First-principles data

1. bare Cu(111) slab, bis(ethylcyclopentadienyl)ruthenium adsorbed on a full inhibitor layer of ethanethiol (bound by EtSH → C2H5S* + ½ H2; 6.1 per nm²), supercell area of 1.48 nm²: transition-state theory on optB88-vdW//r²SCAN+rVV10 (remark: not checked against measurements; with estimated vibrations) log10 of the first-order rate constant for molecular desorption in s⁻¹ at 150 °C 12.1
2. TiN(111) capped by 1 ML O in the next-layer N positions, with one in three O bearing H, dicarbonyl(cyclopentadienyl)(ethyl)ruthenium adsorbed, supercell area of 0.93 nm²: optB88-vdW//r²SCAN+rVV10 (remark: not checked against measurements) adsorption energy for molecular (undissociated) adsorption, negative if favorable -1.02 eV
3. thermal ALD of Ir on Ir(111) using Ir(CH₂CHCH₂)₃ and N₂H₄, doses: 10 Pa for 2 s then 100 Pa for 10 s, with 5 s purges: a mean-field microkinetic model on r²SCAN+rVV10//rev-vdW-DF2 (worse than guessing on published processes) (remark: this model missed its lab check; the precursor already loosens a ligand as it lands; the model has no sink for the precursor's carbon, so any that stays limits growth; no sign that the precursor is stable) T_max of the ALD window (temperature scan from 50 to 400 °C) 300 °C
4. hydroxylated α-cristobalite SiO₂(101) with 4.9 single silanols per nm², reaction O-SiMe2(NMe2)* + MeOH → O-SiMe2(OMe)* + HNMe2 (co-reactant's ligand exchange; following O-H* + SiMe2(NMe2)2 → O-SiMe2(NMe2)* + HNMe2; the grafted Si is bonded to one O of the surface), surface supercell of 1.63 nm²: rev-vdW-DF2//r²SCAN+rVV10 (remark: r2SCAN+rVV10 missed its lab check on barriers; a higher saddle may lie on the way; the by-product is still bonded) E_a,rev (from adsorbed products) 0.07 eV
5. bare Si(001)-2×1 surface with one P atom buried just below the reaction site, reaction SiH3CH3(g) → SiH2CH3* + H* (dissociative adsorption) at the two atoms of one dimer (bare Si and bare Si), surface supercell of 2.36 nm²: transition-state theory on HSE06-D3(BJ)//r²SCAN+rVV10 (remark: r2SCAN+rVV10 missed its lab check on barriers; its electronic state is in doubt) log10 of the gas-surface reaction rate in s⁻¹ per free site at a reactant gas pressure of 1 Torr and 400 °C 4.3, log10 of the gas-surface reaction rate in s⁻¹ per free site at a reactant gas pressure of 1 Torr and 600 °C 3.7, log10 of the gas-surface reaction rate in s⁻¹ per free site at a reactant gas pressure of 1 Torr and 800 °C 3.4, log10 of the gas-surface reaction rate in s⁻¹ per free site at a reactant gas pressure of 1 Torr and 1000 °C 3.2, log10 of the rate constant in s⁻¹ from the adsorbed state at 400 °C 10.2, log10 of the rate constant in s⁻¹ from the adsorbed state at 600 °C 10.6
6. wurtzite-structure Zn₀.₆₇Mg₀.₃₃O with 16.7% of its cation sites occupied by Be, zero stress, one Zn₂₄Mg₁₆Be₈O₄₈ special quasirandom structure (SQS): HSE06 (remark: not checked against measurements) unit-cell dimension a 3.162 Å, c 5.025 Å
7. C (#227), Cl_C, charge +1, spin 1, about C2v symmetry, nucleus: C with 4 C at 1.52 to 1.54 Å, 3.65 Å from the atom with the most spin, mean of 4 alike: r²SCAN on HSE06 geometries Voronoi atomic spin population ρ 0.013 electrons
8. amorphous ternary oxide containing indium and zinc in a mole ratio of 1 to 5, Zn atom (bonded to 4 O at 1.89 to 2.04 Å), undefected host, quenched structure no. 2: HSE06 on r²SCAN geometries (remark: such values missed their lab check; a learned potential made the glass) C_Q (e²qQ/h) of ⁶⁷Zn -21.2 MHz
9. the transition state of the gas-phase reaction Si(CH3)3(NHSi(CH3)3) + cyclo[CH2SiH2CH2SiH2] → Si(CH3)3(CH2SiH2CH2SiH2NHSi(CH3)3), singlet path; second reactant: a molecular model of a carbosilane ring of two Si; surface modeled: a low-k organosilicate: ωB97X-D3(BJ) absolute value of the imaginary frequency 171 cm^-1, net Hirshfeld charge on the first reactant moiety 0.25 e
10. I loss from SiH₂ClI⁺ to give SiH₂Cl⁺ in the gas phase: ωB97M-V//ωB97X-D3(BJ) (remark: not checked against measurements) ΔE of dissociation at 0 K 1.24 eV
11. free pair of neutral yttrium and thallium atoms, b = 0 trajectory on the lowest electronic state found, as a function of relative translational energy: scalar-relativistic r²SCAN (remark: not checked against measurements; lacks spin-orbit coupling, which matters here) distance of closest approach r_0 at E = 1 eV 2.275 Å, distance of closest approach r_0 at E = 3 eV 2.122 Å, distance of closest approach r_0 at E = 10 eV 1.852 Å, distance of closest approach r_0 at E = 30 eV 1.565 Å, distance of closest approach r_0 at E = 100 eV 1.245 Å
12. diamond cubic Si (Fd-3m), interstitial Ti, charge +1, spin 3/2, about Td symmetry, nucleus: Si with 4 Si at 2.36 Å, 8.06 Å from the atom with the most spin, mean of 24 alike: PBEsol on HSE06 geometries (remark: the isotropic part lacks core polarization) ²⁹Si Fermi contact term -2.17 MHz, ²⁹Si dipolar hyperfine coupling T (A∥ = a_iso + 2T) -0.07 MHz